H_i in a-InGaZnO4, q = +1, hydroxyl with O–Ga = 1.90 Å and O–In = 2.17 Å, next O at 2.0 Å from H by r²SCAN (remark: a learned potential made the glass; this method's wavenumbers just missed their lab check) -> harmonic O-H stretch wavenumber 3436 cm-1, O-H bond length 0.981 Å, Bader charge of H 0.61 e